DFT results

Si(100)-(2×1), with one H on each dimer atom, recoil ejection of H from the surface, kick along the outward normal to the H atom, which has 1 H-Si bond to the surface and is outermost, 1.18 nm² cell at 0 K by r²SCAN => H–Si internuclear separation for the bond holding it to the surface before the recoil is applied 1.49 angstrom, atoms-in-molecules (AIM) charge on the kicked H before the impulse -0.61 e